DFT results

## gas-phase reaction GeH3(NEtMe) → GeH4 + MeN=CHMe
transition-state theory on ωB97M(2)//PBE0-D3(BJ) results
remark: not checked against measurements
log10 k∞ (s⁻¹) at 200 °C: -21.6
log10 k∞ (s⁻¹) at 300 °C: -15.4
log10 k∞ (s⁻¹) at 400 °C: -11.1

## shorted SrRuO$_3$(001)/PbTiO$_3$(001)/SrRuO$_3$(001) MFM stack (tetragonal P4mm ferroelectric, SrO electrode termination), 17 cation planes thick, ending in TiO2, cubic perovskite SrRuO3 strained to fit the film, abrupt single-domain model, with Al in place of all the outermost cations at its top interface, polarized toward the top interface, reached by spontaneous reversal from the opposite polarity
spin-polarized r2SCAN+rVV10 on geometries relaxed without spin results
remark: the same calculation in HSE06 missed its lab check; sensitive to spin; carriers spilled into the film in r2SCAN+rVV10, so barriers and fields reflect a pinned band edge, not the interface
n-type SBH (polarization away from the interface): 1.97 eV
electron barrier Φ$_e$ at the interface with positive bound polarization charge: 1.01 eV
p-type SBH (polarization away from the interface): 0.03 eV
hole Schottky barrier height with polarization pointing toward the interface: 0.99 eV

## polar orthorhombic (Pca21) Hf$_{0.5}$Zr$_{0.5}$O$_2$ with Er on 6.25% of the cation sites and compensating vacancies on 1.56% of the O sites, (111) film at +2% biaxial strain, one quasi-random Hf15Zr15Er2O63 cell, single domain, axis 1 the long one and 3 along the polarization as counted from fluorite
r2SCAN+rVV10 results
remark: not checked against measurements
piezoelectric strain coefficient d$_{33}$,f of a clamped thin film, normal to the film plane: 0.20 pm/V

## tetragonal zirconium trialuminide [I4/mmm], Cl interstitial, D023 structure
r2SCAN results
remark: not checked against measurements; a host atom left its site as it relaxed
relative formation energy of Cl (most stable site = 0) under extreme Al-rich conditions, at which a native defect forms at no energy cost: 3.15 eV
relative formation energy of Cl (most stable site = 0) under extreme Zr-rich conditions, at which a native defect forms at no energy cost: 1.95 eV
defect formation energy relative to the lowest-energy Cl site, with chemical potentials halfway between their extremes: 1.75 eV

## two-atom system of uncharged Ni and Sb in free space, lowest electronic state found, spin-unrestricted
scalar-relativistic Hartree-Fock results
remark: unlike r2SCAN's
net number of unpaired electrons at 1.5 Å: 3
net number of unpaired electrons at 1.6 Å: 3
net number of unpaired electrons at 1.8 Å: 3
net number of unpaired electrons at 2 Å: 3
net number of unpaired electrons at 2.2 Å: 5

## RhCl(CO)$_2$(a) → RhCl(CO)(a) + CO(a) on oxygen-precovered rhodium (111) at 9.9 O nm⁻², 1.01 nm² cell
rev-vdW-DF2 results
remark: this method missed its lab check on clean surfaces' barriers; the layer rearranges into a higher form than its reference, and a lower one may exist; the search may have missed a lower arrangement of the layer; the barrier may be far too high, as the top wasn't joined to the reactant; no saddle, as the path falls straight to the products
energy of the highest point on the proposed path relative to the adsorbed reactant: 1.04 eV
E$_{max}$ of the proposed path vs. gas-phase reactant: -0.91 eV

## C-doped GaAs (F-43m, 6.25% of Ga sites substituted, 1.4×10²¹ cm⁻³), periodic array of neutral dopants, at the undoped r2SCAN lattice, no spin-orbit coupling
r2SCAN results
remark: not checked against measurements; its carriers are neither clearly free nor bound
L-valley energy relative to the conduction band minimum in the undoped host: 0.411 eV

## a-In–Ga–Zn–O with cation ratio In:Ga:Zn = 2:1:3, O atom (bonded to 2 In and 1 Ga at 1.88 to 2.13 Å), defect-free, quenched sample 2
HSE06 on r2SCAN geometries results
remark: such values missed their lab check; a learned potential made the glass
electric quadrupole coupling constant C_Q of the O-17 nucleus: 3.96 MHz

## H-covered Si(001)-2×1, strained by −3.0% in its plane, reaction GeH4(g) + H* → GeH3* + H2(g) (exchange with a surface group; the two bonds swap partners) at a surface Si atom, 2.22 nm² cell
transition-state theory on rev-vdW-DF2//r2SCAN+rVV10 results
remark: not checked against measurements; a lower path may exist
log10 of the rate in s⁻¹ per unoccupied site for gas-phase reactant at 1 Torr crossing the barrier at 400 °C: -13.8
log10 of the rate in s⁻¹ per unoccupied site for gas-phase reactant at 1 Torr crossing the barrier at 600 °C: -9.8
log10 of the rate in s⁻¹ per unoccupied site for gas-phase reactant at 1 Torr crossing the barrier at 800 °C: -7.2
log10 of the rate in s⁻¹ per unoccupied site for gas-phase reactant at 1 Torr crossing the barrier at 1000 °C: -5.4

## amorphous HfO2 with 6.7 OH per nm², H2 adsorbed on a full inhibitor layer of butanethiol (bound by BuSH + OH* → C4H9S* + H2O; 3.3 per nm²), 1.19 nm² cell
transition-state theory on HSE06-D3(BJ)//r2SCAN+rVV10 results
remark: r2SCAN+rVV10 missed its lab check on layers' densities and losses; one patch of a glass that a learned potential made
log10 k$_{des}$ (k$_{des}$ in s⁻¹) for desorption of the intact molecule at 450 °C: 13.2

## the reaction C2H4* → 2 CH2* on Al-terminated θ-CuAl2(001)
RPBE//rev-vdW-DF2 results
remark: not checked against measurements
reaction energy for separately adsorbed reactants and products: -0.61 eV

## quartz (silicon dioxide) [P3$_2$21], C interstitial, charge -1, spin 1/2, about C1 symmetry, nucleus: Si with 5 O at 1.64 to 1.84 Å, 3.01 Å from the atom with the most spin
DD-PBE0 on HSE06 geometries results
remark: the isotropic part lacks core polarization
²⁹Si Fermi contact term: -30.7 MHz
²⁹Si dipolar hyperfine coupling T (A∥ = a$_{iso}$ + 2T): -3.07 MHz

## interstitial H in amorphous In-Ga-Zn oxide (In:Ga:Zn = 1:1:2), 162-atom sample no. 2
DD-PBE0 + transition-state theory with r2SCAN prefactors results
remark: a learned potential made the glass; the activation energy is too high, to judge by measurements
trap-limited defect diffusivity at 100 °C as log10(D in cm²/s), E$_F$ at the CBM, trapping in charge state -1: -23.6
trap-limited defect diffusivity at 200 °C as log10(D in cm²/s), E$_F$ at the CBM, trapping in charge state -1: -18.9
trap-limited defect diffusivity at 300 °C as log10(D in cm²/s), E$_F$ at the CBM, trapping in charge state -1: -15.7
trap-limited defect diffusivity at 400 °C as log10(D in cm²/s), E$_F$ at the CBM, trapping in charge state -1: -13.5

## La-doped monoclinic Hf$_{0.5}$Zr$_{0.5}$O$_2$ (P21/c) with La on 6.25% of cation sites and charge-compensating vacancies on 1.56% of O sites, clamped to the polar phase's (001) plane at +3% biaxial strain, in its own lowest orientation, one quasi-random Hf15Zr15La2O63 cell
r2SCAN+rVV10 results
Q$_{Bader}$(La), mean: 2.14 e
Q$_{Bader}$(Hf), mean: 2.72 e
Q$_{Bader}$(Zr), mean: 2.68 e
Q$_{Bader}$(O), mean: -1.35 e

## zinc-blende indium(III) arsenide, W interstitial
r2SCAN+rVV10 with HSE06 band edges results
remark: a lower state may be missing; a further charge may be stable; this method missed its lab check
highest thermodynamically stable charge state: 3 e
lowest stable net charge: 1 e

## a single Ru adatom on Ru(0001) with Si in a quarter of its top layer
r2SCAN+rVV10 results
remark: not checked against measurements; the slab's magnetism may be an artefact; the added element's arrangement is assumed
E$_d$ (hopping, easiest direction): 0.952 eV
E$_{exch}$, barrier for swapping with a top-layer atom: 1.077 eV

## decomposition of adsorbed CNC to adsorbed CN and adsorbed atomic carbon on the Ni(111) surface
rev-vdW-DF2 results
remark: not checked against measurements
reaction energy for separately adsorbed reactants and products: -0.41 eV

## S in place of Ni at the Σ = 9 (221) symmetric tilt grain boundary (tilt axis [1$\bar{1}$0]) in CsCl-type NiAl, one solute atom per 0.74 nm²
r2SCAN results
remark: not checked against measurements; the cut leaves faces that lie above the crystal's plain ones
ΔW$_{sep}$ per solute atom (Rice-Wang), as-cleaved solute site, negative for embrittlement: -3.41 eV
solute-induced change in work of separation, without solute migration to a more stable surface site: -0.74 J/m2
surface segregation energy from a substitutional site in bulk NiAl, solute left at its as-cleaved site (negative if bound): -4.69 eV

## interstitial B at the (011) twin boundary in MnP-type NiSi, 1.51 solute atoms per nm²
r2SCAN + Landauer transport results
remark: this method missed its lab check on pure metals' clean boundaries; may not be converged
excess specific resistance relative to the clean boundary: 0.050 fΩ m²
area-normalized resistance: 1.89 fΩ m²
mean electron reflection probability: 51.6 %
Landauer conductance divided by cross-sectional area: 0.2726 ×10¹⁵ S/m²

## TaN [P-6m2], WC-type structure, in shear on (0001) along [2-1-10], other stresses relaxed
RPBE results
remark: not checked against measurements; in r2SCAN an instability sets in before the peak
engineering shear strain at peak shear stress: 24.5 %

## rhombohedral nickel(II) telluride [R$\bar{3}$m], r2SCAN structure
PBEsol + Boltzmann transport with a constant mean free path results
remark: the same calculation in r2SCAN missed its lab check; without dispersion, so weakly bound layers or chains may lie too far apart
Hall carrier concentration n$_H$ at 295 K (from the magnitude of the mean R$_H$): 3.73 ×10²² cm⁻³
μ$_H$/λ at 295 K (mean free path λ in nm): 1.46 cm²/Vs

## cyclo[CH$_2$CH$_2$CH$_2$CH$_2$CH$_2$CH]* → cyclo[CH$_2$CH$_2$CH$_2$CH$_2$CHCH]* + H* on C54-type TiSi$_2$(111) with Si termination
r2SCAN+rVV10//rev-vdW-DF2 results
remark: not checked against measurements
reaction energy for separately adsorbed reactants and products: 0.43 eV

## gas-phase dissociative electron attachment e⁻ + SnMe2(vinyl) → SnMe2⁻ + C2H3
B2GP-PLYP-D3(BJ)//ωB97X-D3(BJ) results
remark: not checked against measurements
thermochemical threshold at 0 K: 1.29 eV

## H-terminated 4H-SiC(11$\bar{2}$0), reaction SiH2(g) + H* → SiH3* (insertion in a surface bond) at a surface Si atom, 1.07 nm² cell
r2SCAN+rVV10 results
zero-point correction to E$_a$ from the adsorbed state: -0.02 eV

## Si-terminated hexagonal MoSi$_2$(10$\bar{1}$1) with adsorbed SiH$_2$F$_2$
rev-vdW-DF2 results
ΔE$_{ZPE}$ upon adsorption: 0.02 eV
net atoms-in-molecules (AIM) charge of the adsorbate: -0.04 e
work function change upon adsorption at one adsorbate per 1.07 nm²: 0.24 eV
highest harmonic vibrational frequency of the adsorbate: 2227 cm^-1

## gaseous Zr(OMe)2(SMe), name: (methanethiolato)dimethoxozirconium
ωB97M-V//ωB97X-D3(BJ) results
remark: not checked against measurements
adiabatic IP: 6.03 eV

## amorphous gallium zinc oxide with an atomic Ga:Zn ratio of 1:2, O atom (bonded to 1 Ga and 2 Zn at 1.81 to 1.94 Å) (the higher in coupling of 2 such), defect-free, quenched sample 1
r2SCAN results
remark: such values missed their lab check; a learned potential made the glass
electric quadrupole coupling constant C_Q of the O-17 nucleus: 4.88 MHz
asymmetry parameter η of the electric field gradient tensor: 0.52

## reduced-density amorphous InGaZnO$_4$ (ρ = 4.75 g cm⁻³), In atom (bonded to 4 O and 1 H; to 5 O without the defect; 1.97 Å from the defect) at an O vacancy holding one H (charge +1; as H on metal; the missing O was bonded to 3 In; nearest metals In at 2.2 Å, In at 2.2 Å, In at 3.0 Å, Zn at 3.2 Å and In at 3.7 Å)
r2SCAN results
remark: such values missed their lab check, which had only other elements; a learned potential made the glass
indium-115 quadrupolar coupling C_Q: 223 MHz
asymmetry parameter η of the electric field gradient tensor: 0.65

## missing O atom near the interface of SiO$_2$ with 4H-SiC(11$\bar{2}$0), 4.7 Å into the amorphous SiO2 from interface 2, at a site bonded to 2 Si
TASK results
remark: one site in one model; not converged with the cell's size; the same calculation in HSE06 missed its lab check
effective correlation energy U_eff at charge state +1: -1.95 eV

## amorphous Si$_3$N$_4$ (NH$_2$: 4.3 nm⁻², NH: 4.3 nm⁻²), Cl atom (in Cl3Hf; bonded to Hf; one of 3 alike) of the adsorbed product of the step N-H* + HfCl4 → N-HfCl3* + HCl, coverage 0.86 per nm²
HSE06 ΔSCF on r2SCAN+rVV10 geometries results
remark: not checked against measurements; one small patch, and a learned potential made the glass; the surface is metastable, as it has a lower form; the product may have lower forms
Cl 2p3/2 core-level shift with respect to Hf-bound Cl in gaseous HfCl$_4$: -3.55 eV

## zinc-blende ZnTe, Mo interstitial
HSE06 results
remark: a lower state may be missing; this method missed its lab check on levels
emission FWHM at room temperature for hole capture in charge state 0: 0.26 eV

## gaseous TiMeF⁻, doublet, anion of: fluoro(methyl)titanium
ωB97X-D3(BJ) results
vibrational zero-point energy: 0.932 eV
lowest normal-mode frequency (harmonic): 93 cm^-1
highest harmonic frequency ω$_{max}$: 3083 cm^-1